Nb<sub>2</sub>CN in Pmm2, No. 25, +2% biaxial strain in the (100) plane / PBE / density of states within about 0.2 eV of the Fermi level: 0.586 states/eV per atom / mean Fermi velocity: 3.458 10⁵ m/s / energy relative to the unstrained cell: 17.88 meV/atom / mean in-plane stress, positive in tension: 12.19 GPa
Pt<sub>2</sub>PdNiSi<sub>4</sub> in Pm, No. 6, at 12 GPa / r2SCAN / density of states within about 0.2 eV of the Fermi level: 0.241 states/eV per atom
FeCoB in Fmmm, No. 69 / PBE / density of states within about 0.2 eV of the Fermi level: 0.721 states/eV per atom / spin polarisation near the Fermi level: -26.03 % / largest spin moment on one atom: 1.969 μB
Pb<sub>2</sub>TiTaO<sub>6</sub> in P4/mmm, No. 123, -0.8% uniaxial strain along [110] / PBEsol / density of states within about 0.2 eV of the Fermi level: 0.290 states/eV per atom / energy relative to the unstrained cell: 0.297 meV/atom / uniaxial stress, positive in tension: -1.038 GPa
La<sub>2</sub>CdPb in Amm2, No. 38 / PBEsol / density of states within about 0.2 eV of the Fermi level: 1.374 states/eV per atom / mean Fermi velocity: 1.859 10⁵ m/s
GeHgSTe in P4/mmm, No. 123 / RPBE / density of states within about 0.2 eV of the Fermi level: 0.248 states/eV per atom
ordered MnGeSe<sub>1.5</sub>Te<sub>0.5</sub> in Pm, No. 6, -2.4% uniaxial strain along [100], other dimensions held / LDA / density of states within about 0.2 eV of the Fermi level: 0.378 states/eV per atom / spin polarisation near the Fermi level: -9.23 % / largest spin moment on one atom: 4.064 μB
SrTiNi<sub>2</sub>Zn in Amm2, No. 38 / rSCAN / density of states within about 0.2 eV of the Fermi level: 0.773 states/eV per atom
Zr<sub>2</sub>Ta<sub>3</sub>N<sub>5</sub> in R-3m, No. 166 / r2SCAN+SOC (remark: doubtful) / density of states within about 0.2 eV of the Fermi level: 0.415 states/eV per atom
CuIn<sub>2</sub> in P-3m1, No. 164 / r2SCAN / density of states within about 0.2 eV of the Fermi level: 0.324 states/eV per atom / mean Fermi velocity: 11.48 10⁵ m/s
AgCuAl in P3m1, No. 156, +2.4% uniaxial strain along [0001] / PBEsol / density of states within about 0.2 eV of the Fermi level: 0.306 states/eV per atom / mean Fermi velocity: 9.344 10⁵ m/s / uniaxial stress, positive in tension: 3.735 GPa
GaAlNSb in Pmm2, No. 25 / PBEsol / density of states within about 0.2 eV of the Fermi level: 0.320 states/eV per atom / mean Fermi velocity: 7.409 10⁵ m/s
ordered Si<sub>0.5</sub>Sn<sub>0.5</sub> in P-3m1, No. 164 / MS2 / density of states within about 0.2 eV of the Fermi level: 0.248 states/eV per atom
ordered Ga<sub>1.5</sub>Al<sub>0.5</sub>NSb in Cmm2, No. 35 / LDA / density of states within about 0.2 eV of the Fermi level: 0.302 states/eV per atom
ReC<sub>2</sub> in P6<sub>3</sub>/mmc, No. 194 / PBE / density of states within about 0.2 eV of the Fermi level: 0.394 states/eV per atom
LaNiO<sub>3</sub> in Pm-3m, No. 221, at 3 GPa / rSCAN (remark: doubtful) / density of states within about 0.2 eV of the Fermi level: 0.222 states/eV per atom
orthorhombic CeGe2LuMg in Cmmm, #65 / r2SCAN / density of states within about 0.2 eV of the Fermi level: 0.814 states/eV per atom / spin polarisation near the Fermi level: 63.41 % / largest spin moment on one atom: 0.753 μB
Ta6CN2 in C2/m, +2.4% biaxial strain in the (001) plane / SCAN / density of states within about 0.2 eV of the Fermi level: 0.414 states/eV per atom
NbWS3Te in P3m1, -3% biaxial strain in the (0001) plane, other dimensions held / LDA / density of states within about 0.2 eV of the Fermi level: 0.363 states/eV per atom
MnCoPdNi in Pmm2, No. 25, -2% biaxial strain in the (001) plane / PBE / density of states within about 0.2 eV of the Fermi level: 0.746 states/eV per atom / mean Fermi velocity: 2.930 10⁵ m/s / spin polarisation near the Fermi level: -54.94 % / largest spin moment on one atom: 3.344 μB / energy relative to the unstrained cell: 10.76 meV/atom / mean in-plane stress, positive in tension: -6.311 GPa
omega-phase niobium / r2SCAN (remark: doubtful: the average over energy may be far from the value at the Fermi level itself, and can even change the other way) / density of states within about 0.2 eV of the Fermi level: 0.929 states/eV per atom
TaW<sub>2</sub>Mo<sub>2</sub> in Cm, No. 8 / MS2 / density of states within about 0.2 eV of the Fermi level: 0.408 states/eV per atom
NbZr<sub>2</sub>O<sub>6</sub> in P-3m1, No. 164, +2.4% biaxial strain in the (0001) plane / r2SCAN (remark: doubtful: the average over energy may be far from the value at the Fermi level itself, and can even change the other way) / density of states within about 0.2 eV of the Fermi level: 0.684 states/eV per atom
indium (In) in I4/mmm, No. 139 / MS2 / density of states within about 0.2 eV of the Fermi level: 0.444 states/eV per atom / mean Fermi velocity: 15.55 10⁵ m/s